DFT results

When ordered Ga0.75Al0.25P (P-4m2, no. 115) (-0.75% biaxial strain parallel to (001)) is calculated with DFT (r2SCAN), the lattice constant a is 3.832 angstrom, the unit-cell parameter c is 10.97 angstrom, the density is 3.712 g/cm^3, the mean NN distance is 2.355 angstrom, the shortest P nearest-neighbour distance is 2.354 angstrom and the maximum first-shell P–neighbour separation r_max is 2.358 angstrom.
When Ni5Li (P4/mmm, no. 123) is calculated with DFT (r2SCAN), the lattice constant a is 2.452 angstrom, the unit-cell parameter c is 10.90 angstrom, the density is 7.612 g/cm^3 and the mean NN distance is 2.435 angstrom.
In experiments on PtS2 (P-3m1), the density is 7.66 g/cm³ (298 K). When PtS2 (P63mc, no. 186) is calculated with r²SCAN+D3(BJ), the lattice constant a is 3.537 angstrom, the unit-cell parameter c is 10.60 angstrom, the density is 7.494 g/cm^3, the mean NN distance is 2.385 angstrom, the shortest S nearest-neighbour distance is 2.384 angstrom and the maximum first-shell S–neighbour separation r_max is 2.387 angstrom.
When Be4CdZn3Te8 (P3m1, no. 156) is calculated with DFT (r2SCAN), the lattice constant a is 4.179 angstrom, the unit-cell parameter c is 27.86 angstrom, the density is 5.382 g/cm^3 and the mean NN distance is 2.524 angstrom.
When Co4PdPt3 (I4/mmm, no. 139) is calculated with DFT (r2SCAN), the lattice constant a is 5.353 angstrom, the unit-cell parameter c is 7.448 angstrom, the density is 14.43 g/cm^3 and the mean NN distance is 2.655 angstrom.
When Ba2Bi2O2Te3 (C2/m, no. 12) is calculated with DFT (r2SCAN), the lattice constant a is 14.71 angstrom, the length of lattice vector b is 4.404 angstrom, the unit-cell parameter c is 10.09 angstrom, the density is 6.634 g/cm^3, the mean NN distance is 2.569 angstrom and the β (conventional cell) is 122.0 °.
We ran DFT (r2SCAN) on Al2NP (R3m) (-1.5% biaxial strain in the (0001) plane) and found that its lattice constant a is 3.406 angstrom, its unit-cell parameter c is 17.46 angstrom, its density is 2.810 g/cm^3, its mean NN distance is 2.015 angstrom, its shortest P nearest-neighbour distance is 2.231 angstrom and its maximum first-shell P–neighbour separation r_max is 2.334 angstrom.
When LaNiGe2 (R-3m, no. 166) is calculated with DFT (r2SCAN), the lattice constant a is 4.049 angstrom, the unit-cell parameter c is 16.48 angstrom, the density is 7.299 g/cm^3 and the mean NN distance is 2.610 angstrom.
We ran DFT (r2SCAN) on BaInN (P4/nmm, no. 129) and found that its lattice constant a is 4.105 angstrom, its unit-cell parameter c is 8.538 angstrom, its density is 6.142 g/cm^3, its mean NN distance is 2.303 angstrom and its mean bond length at the Ba site for 5-fold coordination is 2.883 angstrom.
Experiment gives unstrained In2O3 (bcc, Ia-3) a density of 7.18 g/cm³. When In2O3 (C2/m, no. 12) ([100] axis strained uniaxially by +3%) is calculated with hybrid DFT (HSE06), the lattice constant a is 14.10 angstrom, the length of lattice vector b is 3.302 angstrom, the unit-cell parameter c is 8.103 angstrom, the density is 7.453 g/cm^3, the mean NN distance is 2.111 angstrom and the shortest In nearest-neighbour distance is 2.070 angstrom.
When Sc2ZrCo3 (P4/mmm) is calculated with DFT (r2SCAN), the lattice constant a is 3.166 angstrom, the unit-cell parameter c is 9.509 angstrom, the density is 6.236 g/cm^3, the mean NN distance is 2.722 angstrom and the mean bond length at the Zr site for 8-fold coordination is 2.718 angstrom.
When RbCuO (Cmcm, no. 63) is calculated with hybrid DFT (HSE06), the lattice constant a is 5.494 angstrom, the length of lattice vector b is 10.44 angstrom, the unit-cell parameter c is 5.089 angstrom, the density is 3.756 g/cm^3, the mean NN distance is 2.163 angstrom and the mean bond length at the Rb site for 2-fold coordination is 2.850 angstrom.